1. Mo1 Nb1 O4(100) surface (#109): r2SCAN vacuum work function 5.17 eV
2. Os1 Sc1 W1(101) surface (#74): r2SCAN vacuum work function 3.01 eV
3. Ti3Mo2Ru2 (R-3m), (01-12) surface: r2SCAN vacuum work function 3.41 eV
4. LiNb2S4 (Pnnm), (010) surface: r²SCAN+rVV10 vacuum work function 3.62 eV